Simulation summary

Formula	Symmetry	System	Functional	Remark	Net moment [μB per atom]	measured
CoPdCu	P-3m1	+0.75% biaxial strain in the (0001) plane	WC	-	0.65	-
rhombohedral CdNiO$_{2}$	R$\bar{3}$m	at the lattice parameters of MgNiO$_{2}$	PBEsol	-	0.50	-
MnFe2Pd3	P2/m	on the lattice of MnFe2Ni3	PBEsol	-	1.57	-
Sr2RuNbO6	P4/mmm	-	LDA	doubtful	0.07	-
In2HfMnSi2	P-3m1	-	PBE	-	0.50	-
cubic nickel(II) chromite	-	-2.25% [001] uniaxial strain, lateral dimensions fixed	PBEsol	-	0.57	unstrained NiCr2O4 (spinel, Fd-3m): saturation moment per atom 0.0471 μB
cubic MnCo	Pm$\bar{3}$m	-	r2SCAN	-	2.03	-
tetragonal Sr$_{2}$ZrRuO$_{6}$	I4/m	-	PW91	-	0.20	-
tetragonal Fe$_{2}$Pt$_{3}$Pd$_{3}$	P4mm	at the lattice parameters of Fe$_{2}$Pt$_{3}$Ni$_{3}$	r2SCAN	-	1.07	-
hexagonal CoMnP	P$\bar{6}$2m	+1.5% [1$\bar{1}$00] uniaxial strain, lateral dimensions fixed	PBEsol	-	0.99	unstrained CoMnP (Pnma): saturation moment per atom 1 μB (approximate)
orthorhombic MnZn$_{3}$	Cmmm	at the lattice parameters of MnCu$_{3}$	PBEsol	-	0.49	-
Mg5CuO6	Cmmm	-	PBEsol	-	0.04	-
cubic TiAg	Pm$\bar{3}$m	-	LDA	-	0.35	-
W2TiReS8	P3m1	+1% uniaxial strain along [11-20]	PBEsol	-	0.00	-
tetragonal Fe$_{2}$IrAl	P4/mmm	-	LDA	-	0.33	-
tetragonal Fe$_{2}$CoNi	P4/mmm	-	LDA	-	1.85	-
trigonal VMoSe$_{3}$Te	P3m1	at the lattice parameters of WMoSe$_{3}$Te	PBE+D3(BJ)	-	0.15	-
trigonal Co$_{5}$Pt$_{2}$Cu	P3m1	(0001) in-plane biaxial strain of +1.5%	PBE	-	1.12	-
rhombohedral AlFeO$_{3}$	R3c	-	LDA	not the ground state	0.98	AlFeO3 (orthorhombic, Pna21): saturation moment per atom 0.08 μB (powder, approximate, spontaneous magnetization per Fe)
Co2WMoO8	P2	-2.4% uniaxial strain along [100]	PBE	-	0.50	-
L12 PtNi$_{3}$	Pm$\bar{3}$m	-	LDA	-	0.52	saturation moment per atom 0.415 μB (Cu3Au type, 0 K, ordered state)
monoclinic MnFePd	Cm	at the lattice parameters of MnFeNi	PBE	-	0.00	-
orthorhombic Fe$_{2}$PtPdNi$_{4}$	Amm2	-1.5% [001] uniaxial strain	PBEsol	-	1.15	-
CrAsS$_{4}$	-	2D form, in-plane ε$_{xx}$ = ε$_{yy}$ = +1.5%	r2SCAN	not the ground state	0.50	-
FeGa2Te4	P-42m	-	PBEsol	not the ground state	0.55	-
tetragonal Fe$_{2}$PtPd	P4/mmm	alternating spin-up and spin-down (001) planes	PBEsol	-	0.00	-
cubic MgCr$_{4}$O$_{8}$	F$\bar{4}$3m	(001) in-plane biaxial strain of -0.5%	PBE	-	0.77	-
full-Heusler CrCo$_{2}$Al	-	(111) in-plane biaxial strain of +1.5%	r2SCAN	-	0.75	unstrained CrCo2Al (Fm-3m): saturation moment per atom 0.388 μB (at 4.2 or 5 K)
V3Se4S2	-	sheet	r2SCAN	-	0.27	-
trigonal SnReS$_{4}$	P3m1	-	LDA (VWN)	-	0.11	-
Ca2RuNbO6	P4/mmm	at 1.5 GPa	PBE	-	0.00	-
tetragonal MnCoNi$_{6}$	P4/mmm	-	LDA	-	1.06	-